At the r2SCAN meta-GGA level, a (100)-oriented surface of Zr$_{3}$Al$_{2}$ (P4$_{2}$/mnm, no. 136) (film 11.4 angstroms in thickness) shows a WF of 3.61 eV.
According to DFT (PBEsol), a (101)-oriented surface of Al$_{8}$Si (I4/mmm, no. 139) (film 7.2 angstroms in thickness) has a WF of 4.23 eV.
According to r2SCAN meta-GGA, a (101)-oriented slab of SrNi$_{2}$Ga$_{2}$ (≈12-Å-thick layer with the outermost Ga substituted by In, indices in the ordered crystal's lattice basis) has a WF of 4.08 eV.
According to r2SCAN meta-GGA, the (010) surface of MoRuNi (P21/m) (10.6 Å film) has a WF of 4.82 eV.
According to r2SCAN meta-GGA, a (111)-oriented surface of RhIn$_{2}$ (Fm-3m, no. 225) (film 3.6 angstroms in thickness) has a WF of 4.26 eV.
At the HSE12s level, a (101)-oriented surface of Sc$_{4}$ZrNi$_{5}$ (P4/mmm, no. 123) (film 9.2 angstroms in thickness) shows a WF of 3.69 eV.
According to r2SCAN meta-GGA, a (010)-oriented slab of Mg$_{3}$Ga$_{2}$Al (thickness ≈ 7 Å, indexed as {001} in the underlying tetragonal cell, Cd substituted for the outermost Mg) (remark: doubtful) has a WF of 4.16 eV.
According to r2SCAN meta-GGA, a (001)-oriented surface of Sc$_{2}$NiAl$_{4}$Si$_{2}$ (I4/mmm, no. 139) (film 9.3 angstroms in thickness) has a WF of 3.17 eV.